Computed values

Within GFN1-xTB (tight binding), ordered In0.5Al0.5P (P3m1, #156) is found to have a bulk modulus B of 69 GPa. Within r2SCAN, ordered Al0.5Ga0.5As (P4/mmm, #123) is found to have a bulk modulus B of 86 GPa. Within PET-OMat-S (machine-learned potential), Ge5 Pb4 Zr1 (I-4, #82) is found to have a bulk modulus B of 39 GPa. Within PET-MAD-S 1.6 (machine-learned potential), Br2 K1 Tl1 (P-3m1, #164) is found to have a bulk modulus B of 16 GPa. CoAg2Cu (P2/m) was studied in EAM (force field), where its bulk modulus B equals 135 GPa. C1 Fe1 Sn1 Ti2 (P4/mmm, #123) was studied in MACE-MPA-0 (machine-learned potential) (remark: not the ground state), where its bulk modulus B equals 172 GPa. Co3 Mn3 Ni4 (P4mm, #99) was studied in MACE-MPA-0 (machine-learned potential), where its bulk modulus B equals 129 GPa. Within LDA, Sb7 Sn1 (R3m, #160) is found to have a bulk modulus B of 47 GPa.